Calculated properties

DFT-r2SCAN run on monoclinic hafnium(IV) oxide, defect pair of a substitutional W impurity at the Hf site and a substitutional Lu impurity at the Hf site, charge +1 finished: atoms-in-molecules (AIM) charge of one hafnium atom 4.4 Å from the defect's center = 2.66 e, atoms-in-molecules (AIM) charge of one hafnium atom 4.5 Å from the defect's center = 2.66 e